Simulation summary

crystal  symmetry  case  method  remark  formation enthalpy [eV]
rhombohedral Ti2InN  R3m  neutral B_i defect, 28-atom cell, from the pure elements  r²SCAN+SOC  -  2.03
monoclinic Ta5NbRu6  C2/m  neutral V_Ta defect (site 1 of 3), 24-atom cell, from the pure elements  mBEEF  doubtful: it includes the strain energy of another functional's geometry  3.73
YAl6  P4/nbm  neutral O interstitial, 28-atom cell, Al-rich  SevenNet-0 (machine-learned potential)  -  -3.44
Sr3Pt7Au2  C2/m  neutral Pt vacancy (6-fold site), 36-atom cell, from the pure elements  vdW-DF3-opt1  doubtful: it includes the strain energy of another functional's geometry  2.02
tetragonal Sc3ZrSn2  P-4m2  neutral V_Zr defect, 24-atom cell, from the pure elements  TM  doubtful: it includes the strain energy of another functional's geometry  1.90
tetragonal Sr2Pd4GeBi3  P-4m2  neutral V_Sr defect, 30-atom cell, from the pure elements  HSE06  doubtful: it includes the strain energy of another functional's geometry  3.47
tetragonal Mg2Y3  P4/mmm  neutral Y_Mg defect (site 1 of 2), 40-atom cell, Y-rich  HSE06  doubtful: it includes the strain energy of another functional's geometry  0.72
cubic Na4BrI3  Pm-3m  neutral V_Br defect, 32-atom cell, from the pure elements  MACE-MPA-0 (machine-learned potential)  -  2.94
orthorhombic Sn3Si5  Pmm2  neutral Si_Sn defect (site 1 of 3), 32-atom cell, Si-rich  HSE06  doubtful: it includes the strain energy of another functional's geometry  0.30
Ba4PtPd2  I-42d  neutral Pt vacancy, 28-atom cell, from the pure elements  HSE06  doubtful: it includes the strain energy of another functional's geometry  1.59
BaCdOSe  P63mc  neutral O vacancy, 32-atom cell, from the pure elements  MACE-MPA-0 (machine-learned potential)  -  3.83
Pd7InSb2  I4/mmm  neutral Sb vacancy, 30-atom cell, from the pure elements  PET-OMat-S (machine-learned potential)  -  2.70
In2SnGeTe4  P2/m  neutral Sn-on-Ge antisite, 32-atom cell, from the pure elements  PET-OMat-S (machine-learned potential)  -  -0.40
Zr4InC2S  P-6m2  neutral S vacancy, 32-atom cell, from the pure elements  HSE06  doubtful: it includes the strain energy of another functional's geometry  4.45
LuPO4  I41/a  neutral Lu vacancy, 24-atom cell, from the pure elements  PBEsol  -  14.32
monoclinic In5P2AsSb2  Cm  neutral In_P defect, 30-atom cell, from the pure elements  r2SCAN  doubtful  2.01